Simulation summary

With optB88-vdW, we obtain for a neutral Ru_Se center (site 1 of 4) in monoclinic RuTa3Se8 (Cm, No. 8) (24-atom simulation cell) a DOS near E_F (about ±0.4 eV) of 0.570 states/eV per atom.
With r2SCAN meta-GGA, we obtain for Ca2CdBi2 (Cmc21) an average volume per atom of 31.5 Å³/atom.
Calculations on a (11-20) slab of rhombohedral InScS2 (R-3m, No. 166) (5.5 Å thick film) with r2SCAN meta-GGA yield a specific surface energy of 0.78 J m-2.
Calculations on Pt substituting for Pb in pyrite-type PbO2 (Pa-3) (1 in 8) with vdW-DF3-opt2 (remark: doubtful: it includes the strain energy of another functional's geometry) yield a substitutional energy of 1.06 eV.
With r2SCAN meta-GGA, we obtain for an As_Si center in orthorhombic Rh2SrSiGe (Cmme, No. 67) (1 out of 6) a DOS near E_F (about ±0.4 eV) of 0.514 states/eV per atom.
With r2SCAN meta-GGA, we obtain for a S_C center (site 5 of 8) in rhombohedral NbTaC2 (R3m, No. 160) (x_S = 4.17%) a DOS near E_F (about ±0.4 eV) of 0.329 states/eV per atom.
With DFT (PBEsol), we obtain for the (10-10) surface of Ca3Sn (P63/mmc) (12.3 Å film) a specific surface energy of 0.75 J m-2.
With r2SCAN meta-GGA, we obtain for NbRu2Fe (P4/mmm) a magnetization M of 1.13 μ_B/atom.
Calculations on the (001) surface of Tl2HgBr4 (C2/m) (14.8 Å film) with BEEF-vdW (remark: doubtful: it includes the strain energy of another functional's geometry) yield a specific surface energy of 0.09 J m-2.
Calculations on a (10-10) slab of hexagonal Sn3PtRh2La3 (P-62m, No. 189) (19.4 Å thick film) with r2SCAN meta-GGA yield a work function Φ of 2.69 eV.
Calculations on a sheet of NbO2I (Pnma) (1 layer) with HSE06+D3(BJ) yield an electron affinity (EA) of 4.52 eV.
Calculations on monoclinic Al8Au2Cu2Ca (C2/m, No. 12) with DFT-LDA yield a DOS near E_F (about ±0.4 eV) of 0.243 states/eV per atom.
Calculations on a (100) slab of monoclinic CoBaTe2O8 (C2/m, No. 12) (8.4 Å thick film) with HISS yield an IP of 7.60 eV.
Calculations on the (010) surface of AgF2 (Pbcn) (5.3 Å film) with DFT (PBEsol) yield a specific surface energy of 0.66 J m-2.
Calculations on monoclinic NiY2Si2 (C2/m, No. 12) with r2SCAN meta-GGA yield a DOS near E_F (about ±0.2 eV) of 0.753 states/eV per atom.
Calculations on a (11-20) slab of rhombohedral SnGeSeTe (R3m, No. 160) (4.2 Å thick film) with LAK (remark: doubtful: it includes the strain energy of another functional's geometry) yield a specific surface energy of 0.13 J m-2.
Calculations on a (100) film of AuTi (thickness: approx. 14 Å) with SOGGA yield a DOS near E_F (about ±0.2 eV) of 1.172 states/eV per atom, a degree of spin polarisation around E_F of 1.80 % and a maximum local spin moment of 0.707 Bohr magnetons.
Calculations on a neutral V_B center in hexagonal MnTaB4 (P6/mmm, No. 191) (48-atom simulation cell) with HSE06 hybrid DFT yield a DOS near E_F (about ±0.4 eV) of 0.186 states/eV per atom, a degree of spin polarisation around E_F of 10.60 % and a maximum local spin moment of 3.591 Bohr magnetons.
Calculations on tetragonal Sn2YMg (P4/mmm, No. 123) with HISS yield a DOS near E_F (about ±0.4 eV) of 0.415 states/eV per atom.
With MACE-MPA-0 (machine-learned potential), we obtain for a Ge_P center in trigonal AlGaPAs (P3m1, No. 156) (1 out of 9) a substitutional energy of 1.53 eV.
With r2SCAN+D3(BJ), we obtain for a Pb_As center in monoclinic AsP (P21/m, No. 11) (1 out of 16) (remark: doubtful: it includes the strain energy of another functional's geometry) a substitutional energy of 0.27 eV.
With optB86b-vdW, we obtain for trigonal Pb2BaS3 (P-3m1, No. 164) a computed largest energy gap near the Fermi level of 1.237 eV and a computed energy gap between occupied and unoccupied states of 1.237 eV.
Calculations on a Fe_Co center in monoclinic CoRh2LaB (P2/m, No. 10) (1 out of 6) with DFT (PBEsol) yield a substitutional energy of 0.42 eV.
With DFT-LDA, we obtain for a neutral Sn_Cd center in monoclinic Sn3CdO4 (P21/m, No. 11) (32-atom simulation cell) a computed energy gap between occupied and unoccupied states of 0.020 eV.